Simulation summary

When C₄H₁₀Br₂CuN₁₀ in P-1 (at 8 GPa) is calculated with r2SCAN+D3(BJ), the longest distance from H to its first shell of neighbours is 1.085 Å and the change in volume is -19.60 %.